Compound; Symmetry; Case; Method; Remark; Result
bismuth gallium sulfide Bi₃GaS₆; Cmc2₁; electron trapped by its own lattice distortion; r2SCAN+rVV10; no self-trapped carrier was found; trapping energy 0.00 eV
Cd3ZnTe4; P-43m; self-trapped hole; r2SCAN+rVV10; no self-trapped carrier was found; trapping energy 0.00 eV
lutetium tantalate; I4₁/a; electron trapped by its own lattice distortion; DFT (r2SCAN); -; "trapping energy 0.82 eV; level below conduction band 1.93 eV; distortion energy 1.11 eV; hopping barrier 0.31 eV"
gallium aluminum oxide GaAl₃O₆; R-3; self-trapped hole (STH); DFT (r2SCAN); -; "trapping energy 0.88 eV; level above valence band 2.36 eV; distortion energy 1.48 eV; hopping barrier 0.37 eV"
AsCdPSn; I2₁2₁2₁; self-trapped hole (STH); r2SCAN+rVV10; no self-trapped carrier was found; trapping energy 0.00 eV
AgCdCuS₄Si; I-4; electron trapped by its own lattice distortion; DFT (r2SCAN); no self-trapped carrier was found; trapping energy 0.00 eV
Sr3W2O9; C2/c; self-trapped hole; DFT (r2SCAN); -; "trapping energy 0.78 eV; level above valence band 2.27 eV; distortion energy 1.49 eV"
strontium scandium aluminum oxide Sr₆Sc₂Al₄O₁₅; C2; self-trapped hole (STH); DFT (r2SCAN); -; "trapping energy 0.85 eV; level above valence band 2.12 eV; distortion energy 1.27 eV; hopping barrier 0.17 eV"